DFT results

clean (0001) facet of Ru, H2 adsorbed on a full inhibitor layer of butyltrihydroxysilane (bound by Si(nBu)(OH)3 → SiC4H11O3* + ½ H2; 5.1 per nm²), 1.57 nm² periodic slab model | rev-vdW-DF2//r²SCAN+rVV10 (remark: r2SCAN+rVV10 missed its lab check on layers' densities and losses) | adsorption energy for molecular (undissociated) adsorption, negative if favourable -0.12 eV
amorphous HfO$_2$ bearing 6.7 fluorine atoms per square nanometer, MoO2Cl2 adsorbed, 1.19 nm² periodic slab model | HSE06-D3(BJ)//r²SCAN+rVV10 (remark: not checked against measurements; includes a rearrangement of the surface; one patch of a glass that a learned potential made; the slab has a lower form) | adsorption energy for molecular (undissociated) adsorption, negative if favourable -1.76 eV
bare TiN(100), tris(cyclopentadienyl)lanthanum adsorbed, 1.16 nm² cell | rev-vdW-DF2//r²SCAN+rVV10 (remark: not checked against measurements) | adsorption energy for molecular (undissociated) adsorption, negative if favourable -1.02 eV
clean (110) facet of W, tetrakis(dimethylamido)hafnium adsorbed on a full inhibitor layer of octylphosphonic acid (bound by OctPO3H2 → PC8H18O3* + ½ H2; 5.4 per nm²), 1.48 nm² periodic slab model | optB88-vdW//r²SCAN+rVV10 (remark: not checked against measurements) | adsorption energy for molecular (undissociated) adsorption, negative if favourable -0.83 eV
methyl-functionalized amorphous SiO$_2$ (model of SiOCH) with 2.8 Si-CH$_3$/nm² and 1.4 OH/nm², bis(1-dimethylamino-2-propoxo)nickel adsorbed, 1.45 nm² periodic slab model | rev-vdW-DF2//r²SCAN+rVV10 (remark: not checked against measurements; one patch of a glass that a learned potential made; the slab may have a lower form) | adsorption energy for molecular (undissociated) adsorption, negative if favourable -1.20 eV
clean (111) facet of Cu, tricarbonyl(trimethylenemethane)ruthenium adsorbed, 0.88 nm² periodic slab model | RPBE//r²SCAN+rVV10 (remark: not checked against measurements; a lower, reacted state exists) | adsorption energy for molecular (undissociated) adsorption, negative if favourable 1.70 eV
clean (110) facet of Mo, MoO2Cl2 adsorbed on a full inhibitor layer of (dimethylamino)dimethyl(3,3,3-trifluoropropyl)silane (bound by SiMe2(C2H4CF3)(NMe2) → SiC7H15NF3* + ½ H2; 2.0 per nm²), 1.54 nm² periodic slab model | rev-vdW-DF2//r²SCAN+rVV10 (remark: not checked against measurements; the adsorbed precursor is ionized, so this holds only at about one per cell) | adsorption energy for molecular (undissociated) adsorption, negative if favourable -0.71 eV
bare amorphous Al2O3, tricarbonyl(trimethylenemethane)ruthenium adsorbed on a full inhibitor layer of aniline (bound by aniline → C6H6N* + H*; 2.7 per nm²), 1.11 nm² cell | r²SCAN+rVV10 (remark: not checked against measurements; one patch of a glass that a learned potential made) | adsorption energy for molecular (undissociated) adsorption, negative if favourable -0.98 eV